DFT results

Compound	Space group	Method	Wavelength of the dip in reflectivity [nm]	Reflectance at the local minimum of the reflection spectrum [%]
CaHf₂N₃	P6₃/mmc	r2SCAN	510	6